Computed values

r2SCAN meta-GGA predicts that M-type lutetium orthotantalate (C2/c, #15) has a magnitude of the Ta quadrupole coupling constant of 2049 MHz and a highest Ta NQR frequency of 436 MHz.
r²SCAN+U+rVV10 predicts that Cr2MoO8 (Cmm2, #35) has a magnitude of the Mo quadrupole coupling constant of 9.20 MHz and a highest Mo NQR frequency of 2.73 MHz.
r2SCAN meta-GGA gives Zr2TiIn2 (C2/m, #12) a magnitude of the Ti quadrupole coupling constant of 22.0 MHz, a highest Ti NQR frequency of 4.23 MHz, an EFG tensor eigenvalue V_zz for In of -11.2 ×10²¹ V/m², an EFG asymmetry parameter η at the In site of 0.04, a magnitude of the In quadrupole coupling constant of 209 MHz and a highest In NQR frequency of 34.8 MHz.
r2SCAN meta-GGA predicts that YTiSbO6 (P-31c, #163) has a magnitude of the O quadrupole coupling constant of 3.94 MHz and a highest O NQR frequency of 1.12 MHz.
r2SCAN meta-GGA predicts that MgRh3In2 (P4/mmm, #123) has a magnitude of the In quadrupole coupling constant of 22.5 MHz and a highest In NQR frequency of 3.76 MHz.
r²SCAN+U predicts that Rb2PuAs2O6 (P-3m1) has a magnitude of the As quadrupole coupling constant of 180 MHz, a highest As NQR frequency of 89.9 MHz, an EFG tensor eigenvalue V_zz for O of 10.1 ×10²¹ V/m², an EFG asymmetry parameter η at the O site of 0.04, a magnitude of the O quadrupole coupling constant of 6.27 MHz and a highest O NQR frequency of 1.88 MHz.
r²SCAN+rVV10 predicts that Na3AlSb2 (Ibam) has a magnitude of the Sb quadrupole coupling constant of 197 MHz and a highest Sb NQR frequency of 59.1 MHz.
r2SCAN meta-GGA predicts that TaRuRhGa (I-4m2, #119) has a magnitude of the Ga quadrupole coupling constant of 3.66 MHz and a highest Ga NQR frequency of 1.83 MHz.
r2SCAN meta-GGA predicts that Pt2Cu2ZnGa2 (C2/m, #12) has a magnitude of the Zn quadrupole coupling constant of 12.7 MHz, a highest Zn NQR frequency of 3.52 MHz, an EFG tensor eigenvalue V_zz for Ga of 5.91 ×10²¹ V/m², an EFG asymmetry parameter η at the Ga site of 0.26, a magnitude of the Ga quadrupole coupling constant of 24.4 MHz and a highest Ga NQR frequency of 12.3 MHz.
r2SCAN meta-GGA gives NaHgAsO4 (Cmcm, #63) a magnitude of the As quadrupole coupling constant of 43.2 MHz and a highest As NQR frequency of 24.7 MHz.
r2SCAN meta-GGA gives CaMg3Pd (Cmmm) a magnitude of the Pd quadrupole coupling constant of 66.5 MHz and a highest Pd NQR frequency of 19.9 MHz.
r2SCAN meta-GGA predicts that Li2BaSbH (Cmcm, #63) has a magnitude of the Ba quadrupole coupling constant of 64.7 MHz, a highest Ba NQR frequency of 36.4 MHz, an EFG tensor eigenvalue V_zz for Sb of 7.34 ×10²¹ V/m², an EFG asymmetry parameter η at the Sb site of 0.04, a magnitude of the Sb quadrupole coupling constant of 96.4 MHz and a highest Sb NQR frequency of 28.9 MHz.
r2SCAN meta-GGA gives Zr2Cu2Zn15 (R-3m, #166) a magnitude of the Cu quadrupole coupling constant of 12.0 MHz and a highest Cu NQR frequency of 5.99 MHz.
r²SCAN+rVV10 predicts that C7H9NO (P2_1/c, #14) has a magnitude of the N quadrupole coupling constant of 3.63 MHz and a highest N NQR frequency of 3.04 MHz.
r²SCAN+U gives CsNiP3O9 (R3, #146) a magnitude of the Ni quadrupole coupling constant of 0.891 MHz, a highest Ni NQR frequency of 0.446 MHz, an EFG tensor eigenvalue V_zz for P of -8.49 ×10²¹ V/m² and an EFG asymmetry parameter η at the P site of 0.36.
r2SCAN meta-GGA gives Sr3ZnIn2 (Cmmm) a magnitude of the In quadrupole coupling constant of 19.3 MHz and a highest In NQR frequency of 3.16 MHz.
r²SCAN+rVV10 predicts that SbAs (C2/m) has a magnitude of the As quadrupole coupling constant of 67.9 MHz and a highest As NQR frequency of 35.4 MHz.
r2SCAN meta-GGA gives Ca5AlTi3NbSi5O25 (P-1) a magnitude of the Nb quadrupole coupling constant of 179 MHz and a highest Nb NQR frequency of 29.8 MHz.
r2SCAN meta-GGA predicts that La2MnRh3Sb4 (P-4m2, #115) has a magnitude of the Mn quadrupole coupling constant of 1.64 MHz and a highest Mn NQR frequency of 0.493 MHz.
r2SCAN meta-GGA gives BaSrAl2 (Amm2) a magnitude of the Sr quadrupole coupling constant of 11.9 MHz and a highest Sr NQR frequency of 1.99 MHz.
r2SCAN meta-GGA gives La2CuAgAs2O2 (P-4m2, #115) a magnitude of the Cu quadrupole coupling constant of 5.07 MHz, a highest Cu NQR frequency of 2.54 MHz, an EFG tensor eigenvalue V_zz for Ag of 2.23 ×10²¹ V/m², an EFG asymmetry parameter η at the Ag site of 0.00, an EFG tensor eigenvalue V_zz for As of 2.17 ×10²¹ V/m² and an EFG asymmetry parameter η at the As site of 0.03.
r²SCAN+U predicts that SrCoPoO5 (C2/c, #15) has a magnitude of the Co quadrupole coupling constant of 46.5 MHz, a highest Co NQR frequency of 9.92 MHz, an EFG tensor eigenvalue V_zz for Po of 24.1 ×10²¹ V/m² and an EFG asymmetry parameter η at the Po site of 0.27.
r2SCAN meta-GGA gives Ca2Zn6Sn (P-3m1, #164) a magnitude of the Zn quadrupole coupling constant of 6.82 MHz, a highest Zn NQR frequency of 1.92 MHz, an EFG tensor eigenvalue V_zz for Sn of 4.70 ×10²¹ V/m² and an EFG asymmetry parameter η at the Sn site of 0.00.
r²SCAN+rVV10 predicts that MgHgBr2 (R-3m) has a magnitude of the Br quadrupole coupling constant of 5.39 MHz and a highest Br NQR frequency of 2.70 MHz.